DFT results

Formula	Symmetry	System	Functional	Remark	Result
Mn₅Si	R32, No. 155	-	r²SCAN	doubtful	cell volume per atom 14 A^3/atom
Pd₇Au	C2/m, No. 12	-	PBEsol	-	cell volume per atom 15 A^3/atom
W₃Ge₄Si₂	C222, No. 21	-	AM05	-	ΔHf -0.1 eV per atom
Ta₂W₃CN₄	P3m1, No. 156	-	r²SCAN+D3(BJ)	-	D(E) averaged from about 0.2 eV below to about 0.2 eV above EF 0.363 states/eV per atom
LaCuAl₆	P4/mmm, No. 123	-	PET-MAD-S 1.6 (machine-learned potential)	-	softest optical mode frequency at q = 0 (negative if unstable) 96.50 cm-1
SrInAlTe₂Se₂	Pnc2, No. 30	-	HSE06	-	calculated bandgap energy 1.9 eV
WAgPtNi	I4̄m2, No. 119	-	HSE06	-	D(E) averaged from about 0.2 eV below to about 0.2 eV above EF 0.562 states/eV per atom; average band velocity magnitude at EF 3.823 10⁵ m/s
FeAu₅	Cmmm, No. 65	-	r²SCAN+rVV10	-	calculated bandgap energy 0.0 eV
Al₈Ge	I4/mmm, No. 139	-	AM05	doubtful: it includes the strain energy of another functional's geometry	ΔHf 0.0 eV per atom
Ca₂OsO₆	P3̄, No. 147	-	r²SCAN	-	cell volume per atom 12 A^3/atom
ordered PbS₀.₆Te₀.₄	C2/m, No. 12	-	HSE06	-	calculated bandgap energy 1.0 eV
ordered ZnS₀.₂₅Se₀.₅Te₀.₂₅	I4̄, No. 82	-	PBEsol	-	CBM effective mass 0.11 m_0
ordered PtS₀.₅Se₁.₅	Cm, No. 8	-	rSCAN	-	D(E) averaged from about 0.2 eV below to about 0.2 eV above EF 0.064 states/eV per atom
CuAl₃	C2/c, No. 15	-	optB88-vdW	-	D(E) averaged from about 0.2 eV below to about 0.2 eV above EF 0.343 states/eV per atom
NiAl₂	Fm3̄m, No. 225	-	r²SCAN	-	D(E) averaged from about 0.4 eV below to about 0.4 eV above EF 0.438 states/eV per atom; highest Gamma-point phonon wavenumber of the calculated cell 333.6 cm-1
ordered W₀.₇₅Mo₀.₂₅S₀.₇₅Se₁.₂₅	P3m1, No. 156	-	r²SCAN+D3(BJ)	-	a-axis lattice constant 3.247 Å; lattice parameter c 25.64 Å; density 8.076 g/cc; mean nearest-neighbour (NN) spacing 2.467 Å; distance from selenium to the closest atom in its first coordination shell 2.513 Å; distance from Se to its farthest first-shell neighbor 2.525 Å
CoNi₂Ga	P4/mmm, No. 123	lattice fixed to that of PtNi₂Ga	HSEsol	-	magnetic moment 0.7 μB per atom
TaSi	P6̄m2, No. 187	-	RPA@r²SCAN	-	ΔHf -0.2 eV per atom
MgTi₂O₄ spinel	Fd3̄m, No. 227	uniaxial strain ε = +2% along [001]	PET-MAD-S 1.6 (machine-learned potential)	-	softest optical mode frequency at q = 0 (negative if unstable) 118.1 cm-1
KZrAsO₅	C2/c, No. 15	-	SevenNet-l3i5 (machine-learned potential)	-	cell volume per atom 15 A^3/atom
c-boron nitride	-	(111) plane strained biaxially by -0.5%	LDA	-	E(ε) − E(0) 1.003 meV/atom; avg. in-plane stress (+ = tension) -5.658 GPa
Na₂CuAs	Cmcm, No. 63	uniaxial strain ε = -1% along [001]	PBEsol	-	softest optical mode frequency at q = 0 (negative if unstable) 94.04 cm-1
Hf₃TaP	Pm3̄m, No. 221	-	MACE-MPA-0 (machine-learned potential)	-	cell volume per atom 21 A^3/atom
CsPbSb	P6₃mc, No. 186	-	PBEsol	doubtful	CBM effective mass 0.31 m_0
RuAgZnSn	F4̄3m, No. 216	-	PBEsol	-	cell volume per atom 16 A^3/atom
HfNbMo₂N₄	P3m1, No. 156	-	HSE06	doubtful: the average over energy may be far from the value at the Fermi level itself, and can even change the other way	D(E) averaged from about 0.2 eV below to about 0.2 eV above EF 0.432 states/eV per atom
TaRhCoZn	I4̄m2, No. 119	at 20 GPa	HSE06	without LO-TO splitting	highest Γ-point phonon frequency 272 cm-1
CdAgCu	I4mm, No. 107	-	HISS+SOC	-	cell volume per atom 17 A^3/atom
NaRhS₂	P3̄m1, No. 164	-	r²SCAN	-	calculated lowest direct band-gap energy E_dir 1.365 eV
Ru₄Al₃Sn	Pmmm, No. 47	-	PET-OMat-S (machine-learned potential)	-	cell volume per atom 14 A^3/atom
ZrAuGe₂	P4/mmm, No. 123	-	TPSS	-	ΔHf -0.5 eV per atom
CaYIrRh₃	R3m, No. 160	sheared by +3.6% between the [0001] and [11̄00] axes	r²SCAN	-	mean nearest-neighbour (NN) spacing 2.775 Å; distance from iridium to the closest atom in its first coordination shell 2.603 Å; distance from Ir to its farthest first-shell neighbor 2.672 Å